First-principles data

| Crystal | Space group | System | Functional | Volume [Å³ per atom] |
|---|---|---|---|---|
| hexagonal BPt$_{2}$ | P6$_{3}$/mmc | +1.5% biaxial strain in the (0001) plane | DFT-PBEsol | 12.8 |
| tetragonal CaCs$_{2}$F$_{2}$H$_{2}$ | I4/mmm | - | BEEF-vdW | 24.3 |
| rhombohedral S$_{3}$Sc$_{2}$ | R$\bar{3}$c | -0.8% biaxial strain in the (11-20) plane | DFT-PBEsol | 20.4 |
| GaBAsSb | Pmm2 | at 3 GPa | DFT-PBEsol | 19.5 |